First-principles data

When NaLaS$_2$ [I4$_1$/amd] is calculated with DFT (PBE), the theoretical energy band gap is 2.27 eV.